- monoclinic RbAuZrS₃ (space group P2₁/m, monoclinic): r2SCAN+rVV10 Bader partial charge averaged over Rb sites 0.83 e, Bader partial charge averaged over Au sites 0.05 e, Bader partial charge averaged over Zr sites 2.19 e, Bader partial charge averaged over S sites -1.02 e
- monoclinic Hf₂Ni₂Cu₃ (space group C2/m, monoclinic): r²SCAN Bader partial charge averaged over Hf sites 1.60 e, Bader partial charge averaged over Ni sites -0.89 e, Bader partial charge averaged over Cu sites -0.47 e
- Pd4CuAg3 (space group I4/mmm): r²SCAN Bader partial charge averaged over Pd sites -0.16 e, Bader partial charge averaged over Cu sites 0.28 e, Bader partial charge averaged over Ag sites 0.12 e
- Sr3Ag (space group Pnma): r²SCAN Bader partial charge averaged over Sr sites 0.84 e, Bader partial charge averaged over Ag sites -2.52 e
- Fe4Ni (space group Fmmm): r²SCAN Bader partial charge averaged over Fe sites 0.07 e, Bader partial charge averaged over Ni sites -0.27 e
- rhombohedral Ni₃Bi₂S₂ (space group R3̄m, rhombohedral): r²SCAN Bader partial charge averaged over Ni sites 0.16 e, Bader partial charge averaged over Bi sites 0.52 e, Bader partial charge averaged over S sites -0.76 e
- Ca8NiAu2 (space group C2/m): r²SCAN Bader partial charge averaged over Ca sites 0.98 e, Bader partial charge averaged over Ni sites -2.40 e, Bader partial charge averaged over Au sites -2.74 e
- monoclinic LiSrSmS₃ (space group C2/m, monoclinic): r²SCAN Bader partial charge averaged over Li sites 0.90 e, Bader partial charge averaged over Sr sites 1.55 e, Bader partial charge averaged over Sm sites 1.94 e, Bader partial charge averaged over S sites -1.46 e